{"compound": "zinc-blende GaAs", "space_group": "F-43m", "system": "interstitial Co, charge +1, spin 1, about Td symmetry, nucleus: As with 4 Ga at 2.41 to 2.46 Å, 4.98 Å from the atom with the most spin, mean of 4 alike", "method": "HSE06", "remark": "the isotropic part lacks core polarization; in a test radical the isotropic part was over 25% off the all-electron value", "⁷⁵As hyperfine principal component A1 (ordered by increasing magnitude) [MHz]": -2.04, "⁷⁵As hyperfine principal component A2 (ordered by magnitude) [MHz]": -2.04, "arsenic-75 hyperfine tensor eigenvalue with the largest absolute value [MHz]": -2.09}